{"formula": "gaseous Ni(CO)2(py)", "case": "name: dicarbonyl(pyridine)nickel", "xc": "ωB97M-V//ωB97X-D3(BJ)", "remark": "not checked against measurements; the double hybrid and the other functionals disagree", "IE_v [eV]": 6.70, "adiabatic IE [eV]": 6.06}
{"formula": "gaseous CuCp2", "case": "name: bis(cyclopentadienyl)copper", "xc": "PBE0-D3(BJ)//ωB97X-D3(BJ)", "remark": "not checked against measurements", "IE_v [eV]": 6.95, "ionization energy (adiabatic, cation rearranged) [eV]": 6.25, "VEA [eV]": 1.38, "VDE of the rearranged anion [eV]": 2.26}
{"formula": "gaseous Zr(NEtMe)2", "case": "name: bis(ethylmethylamido)zirconium", "xc": "r2SCAN-D4//ωB97X-D3(BJ)", "remark": "not checked against measurements; a ground state's spin is unsure", "IE_v [eV]": 5.45, "ionization energy (adiabatic, cation rearranged) [eV]": 5.01, "VEA [eV]": 0.23, "EA_ad [eV]": 0.34}
{"formula": "gaseous NClBr2", "case": "name: dibromochloroamine", "xc": "r2SCAN-D4//ωB97X-D3(BJ)", "remark": "this method's mean absolute error is over its lab check's limit", "IE_v [eV]": 9.65}
{"formula": "gaseous SiOF(OH)", "case": "name: fluoro(hydroxo)oxosilicon", "xc": "B2GP-PLYP-D3(BJ)//ωB97X-D3(BJ)", "remark": "not checked against measurements", "IE_v [eV]": 11.64, "adiabatic IE [eV]": 10.98, "VEA [eV]": 0.20, "EA_ad [eV]": 1.01, "VDE (anion) [eV]": 2.30}
{"formula": "gaseous BH2(SiH3)", "case": "name: (silyl)borane", "xc": "CCSD(T)//ωB97X-D3(BJ)", "remark": "not checked against measurements", "IE_v [eV]": 10.95, "adiabatic IE [eV]": 9.63, "VEA [eV]": 0.53, "EA_ad [eV]": 0.79, "VDE (anion) [eV]": 0.90}
{"formula": "gaseous WF3Cl2", "case": "name: dichlorotrifluorotungsten", "xc": "ωB97M-V//ωB97X-D3(BJ)", "remark": "not checked against measurements", "IE_v [eV]": 9.42, "adiabatic IE [eV]": 8.91, "VEA [eV]": 2.35, "EA_ad [eV]": 3.09, "VDE (anion) [eV]": 3.60}
{"formula": "gaseous AlBrI2", "case": "name: bromodiiodoaluminium", "xc": "r2SCAN-D4//ωB97X-D3(BJ)", "remark": "this method's mean absolute error is over its lab check's limit", "IE_v [eV]": 9.28}
{"formula": "gaseous Cu(PF3)", "case": "name: (trifluorophosphine)copper", "xc": "PBE0-D3(BJ)//ωB97X-D3(BJ)", "remark": "not checked against measurements", "IE_v [eV]": 6.65, "adiabatic IE [eV]": 6.49, "VEA [eV]": 0.44, "EA_ad [eV]": 1.37, "VDE (anion) [eV]": 1.67}
{"formula": "gaseous SnH3(iPr)", "case": "name: trihydrido(isopropyl)tin", "xc": "r2SCAN-D4//ωB97X-D3(BJ)", "remark": "not checked against measurements", "IE_v [eV]": 9.22, "adiabatic IE to a weakly bound cationic complex of fragments [eV]": 8.16}
{"formula": "gaseous Ru(CO)3(PMe3)", "case": "name: tricarbonyl(trimethylphosphine)ruthenium", "xc": "B2GP-PLYP-D3(BJ)//ωB97X-D3(BJ)", "remark": "not checked against measurements", "IE_v [eV]": 7.73, "adiabatic IE [eV]": 6.91, "VEA [eV]": 0.73, "EA_ad [eV]": 1.34, "VDE (anion) [eV]": 2.13}
{"formula": "gaseous GeF4(SMe2)", "case": "name: (dimethyl sulfide)tetrafluorogermanium", "xc": "PBE0-D3(BJ)//ωB97X-D3(BJ)", "remark": "not checked against measurements", "IE_v [eV]": 10.41, "adiabatic IE to a weakly bound cationic complex of fragments [eV]": 8.76, "adiabatic electron affinity (anion is a weakly bound complex of fragments) [eV]": 1.33, "negative-ion vertical detachment energy (ion made up of loosely held fragments) [eV]": 3.94}